Simulation summary

## β-Si3N4(0001) with 6.0 Si-H and 6.0 NH per nm², reaction Si-H* + BuSH → Si-SBu* + H2 (BuSH = butanethiol), 1.50 nm² cell
ωB97M-V//r2SCAN+rVV10 with a CCSD(T) cluster correction results
remark: not checked against measurements
reaction energy (from the separated reactants to the adsorbed products): -0.77 eV
reaction energy (from the separated reactants to the separated products): -0.69 eV
desorption energy of the gaseous product: 0.08 eV

## reaction MoCp(CO)2(NO)* → Mo(cyclo[CCHCHCHCH])(CO)2(NO)* + H* on Mo(321)
RPBE//rev-vdW-DF2 results
remark: this method puts whole depositions too far uphill
reaction energy (each species adsorbed separately): -0.39 eV

## Si(111) covered by 1 ML H (one per top Si atom), etch step H(g) → H (on its neighbour Si), with none of the surface's bonds parted (the first reaction of H• near the Si-Si back bond of (*Si)3SiH), surface area of 1.15 nm² per cell
HSE06-D3(BJ)//r2SCAN+rVV10 results
remark: not checked against measurements
reaction energy (from the separated reactants to the product): -0.33 eV

## Mo(CO)6* → Mo(CO)5* + CO* on Si-terminated Mo3Si(110)
r2SCAN+rVV10//rev-vdW-DF2 results
remark: this method puts whole depositions too far uphill; a bond is so stretched that an adsorbate may be little more than its pieces
reaction energy (each species adsorbed separately): -2.17 eV

## reaction TiCpCl* → TiCl* + (Cp)* on Si-terminated C54-TiSi2(111)
rev-vdW-DF2 results
remark: this method puts whole depositions too far uphill; the surface itself rearranges
reaction energy (each species adsorbed separately): 0.70 eV

## dissociation of Mo(NH3)(CO)4* into Mo(NH3)(CO)3* and CO* on Mo/N-terminated β-Mo2N(001)
r2SCAN+rVV10//rev-vdW-DF2 results
remark: this method puts whole depositions too far uphill
reaction energy (each species adsorbed separately): -0.29 eV

## Si44N62H26 model of a-SiN:H with 20% hydrogen content, reaction Si-N + HBr → Si-Br + H-N of one molecule with one Si-N bond, attack on Si bonded to 4 N, cleaving one typical 1.74 Å bond to N that links 3 Si, at 116° and 126° to that bond
r2SCAN on r2SCAN+rVV10 geometries results
remark: the same calculation in r2SCAN+rVV10 missed its lab check on reaction energies; the glass is a bond-switching model; the molecule splits at another bond first
reaction energy (from the free gas and the empty glass, negative if favourable): 1.53 eV

## CH3C(C)CH3(ads) → CH3C(C)CH2(ads) + H(ads) on the Ru(10-15) surface
r2SCAN+rVV10//rev-vdW-DF2 results
remark: not checked against measurements
reaction energy (each species adsorbed separately): -0.73 eV

## CNC(CH3)(O)NC(ads) → CNC(CH3)NC(ads) + O(ads) on the Rh(111) surface
RPBE//rev-vdW-DF2 results
remark: not checked against measurements
reaction energy (each species adsorbed separately): -1.54 eV

## SiCl3N(CH3)2* ⟶ SiCl2N(CH3)2* + Cl* at the Si-terminated (011) facet of RhSi (MnP structure type, lattice constants b < a < c)
rev-vdW-DF2 results
remark: not checked against measurements
reaction energy (each species adsorbed separately): -1.62 eV

## CCO(ads) → C2(ads) + O(ads) on the Ir(211) surface
r2SCAN+rVV10//rev-vdW-DF2 results
remark: not checked against measurements
reaction energy (each species adsorbed separately): -0.51 eV

## reaction Ta(N(CH3)2)2* + H* → Ta(N(CH3)2)* + HN(CH3)2* on N-terminated ε-TaN(10-11)
RPBE//rev-vdW-DF2 results
remark: this method puts whole depositions too far uphill
reaction energy (each species adsorbed separately): 0.62 eV

## clean Cu(111) surface, reaction [Cl]* + Ru(EtCp)2 → EtCp* + [Cl]Ru(EtCp) (Ru(EtCp)2 = bis(ethylcyclopentadienyl)ruthenium) at a full inhibitor layer of trichloro(propyl)silane (bound by Si(nPr)Cl3 → SiC3H7Cl2* + Cl*; 2.0 per nm²), less one molecule per cell,, A = 1.48 nm² per cell
r2SCAN+rVV10 results
remark: not checked against measurements
reaction energy (from the separated reactants to the separated products): 1.82 eV

## surface reaction CH2CH_ads → CH2_ads + CH_ads at the Ni/Si-terminated (111) surface of NiSi
rev-vdW-DF2 results
remark: not checked against measurements
reaction energy (each species adsorbed separately): 0.40 eV

## methylated a-SiO2 representing SiOCH, with surface densities of 2.8 nm⁻² for Si-CH3 and 1.4 nm⁻² for OH, reaction FC6H4NH2 → C6H5FN* + H* (by N-H scission, opening one of the surface's Si-O bonds), A = 1.45 nm² per cell
r2SCAN+rVV10 results
remark: not checked against measurements; one patch of a glass that a learned potential made; the slab may have a lower form
reaction energy (from the separated reactants to the adsorbed products): -0.55 eV

## reaction SiN(CH3)2* → N(CH3)2* + Si* on Si-terminated TiSi(210) (axes b < c < a)
rev-vdW-DF2 results
remark: not checked against measurements
reaction energy (each species adsorbed separately): 0.34 eV

## amorphous InGaZnO4 with an areal OH density of 6.9 groups/nm², reaction O-H* + O-SiHCl2* → (O)2SiHCl* + HCl (later ligand exchange; following O-H* + SiHCl3 → O-SiHCl2* + HCl; the grafted Si is bonded to one O of the surface), A = 1.16 nm² per surface cell
rev-vdW-DF2//r2SCAN+rVV10 results
remark: not checked against measurements; may be largely strain; one patch of a glass that a learned potential made
reaction energy (to the separated products): 0.24 eV
reaction energy (to the adsorbed products, before desorption): -0.20 eV
desorption energy of the gaseous product: 0.44 eV

## glassy phosphosilicate network of composition Si32P4O74 with 0.125 P atoms per Si, reaction P-O + HF → P-F + H-O of one molecule with one P-O bond, attack on P in one PO4 unit, breaking a representative 1.56 Å bond to the O that bridges 1 P and 1 Si at 143°
rev-vdW-DF2 on r2SCAN+rVV10 geometries results
remark: the same calculation in r2SCAN+rVV10 missed its lab check on reaction energies; the glass is a bond-switching model
reaction energy (from the free gas and the empty glass, negative if favourable): -0.13 eV

## SiF(CH3)2* → SiFCH3* + CH3* on W(110)
rev-vdW-DF2 results
remark: not checked against measurements
reaction energy (each species adsorbed separately): -0.44 eV

## cleavage of chlorine from surface-bound Al(CH3)3Cl, with Al(CH3)3 and Cl both staying adsorbed, on RuAl(100) terminated by aluminum
RPBE//rev-vdW-DF2 results
remark: this method puts whole depositions too far uphill; an adsorbate has partly split
reaction energy (each species adsorbed separately): -0.31 eV

## a-HfO2 slab with 6.7 surface OH per nm², reaction O-H* + Hf(NMe2)4 → O-Hf(NMe2)3* + HNMe2 (Hf(NMe2)4 = tetrakis(dimethylamido)hafnium) at a full inhibitor layer of methoxytrimethylsilane (bound by SiMe3(OMe) + H* → SiC3H9* + CH4O; 2.5 per nm²), less one molecule per cell,, A = 1.19 nm² per cell
optB88-vdW//r2SCAN+rVV10 results
remark: not checked against measurements; one patch of a glass that a learned potential made
reaction energy (from the separated reactants to the adsorbed products): -1.72 eV
reaction energy (from the separated reactants to the separated products): -1.54 eV

## CH3CH(CH3)NCHCNC(CH2)CH2(ads) → CH3CH(CH2)NCHCNC(CH2)CH2(ads) + H(ads) on the Ni(111) surface
r2SCAN+rVV10//rev-vdW-DF2 results
remark: not checked against measurements; its magnetic state may differ from rev-vdW-DF2's
reaction energy (each species adsorbed separately): 0.02 eV

## clean (100)-oriented TiN surface, reaction MoO2Cl2 → MoO2Cl* + Cl* at a full inhibitor layer of acetylacetone (enol) (bound by Hacac → C5H7O2* + ½ H2; 3.4 per nm²), less one molecule per cell,, A = 1.78 nm² per cell
rev-vdW-DF2//r2SCAN+rVV10 results
remark: not checked against measurements
reaction energy (from the separated reactants to the adsorbed products): -2.82 eV

## surface reaction SiH3N(CH3)2(a) → N(CH3)2(a) + SiH3(a) on ZrSi2(021) terminated by Si (cell with c < a < b)
RPBE//rev-vdW-DF2 results
remark: not checked against measurements
reaction energy (each species adsorbed separately): -1.23 eV